InGaZnO4 (amorphous, low density, 5.53 g/cm³), O atom (bonded to 1 In and 3 Zn; 3.96 Å from the defect) at an O vacancy holding two H (charge 0; as two H on metals; the missing O was bonded to 1 Ga and 2 Zn; nearest metals Zn at 1.7 Å, Ga at 2.2 Å, Zn at 2.6 Å, Zn at 3.3 Å and Ga at 3.7 Å) | r²SCAN (remark: not checked against measurements; a learned potential made the glass; includes a lasting rearrangement of the glass; with the core hole its sign may differ) | initial-state O 1s core-level binding energy shift relative to the O average in the defect-free film: 0.05 eV | defect-induced initial-state shift in the O 1s binding energy of the same atom: 0.06 eV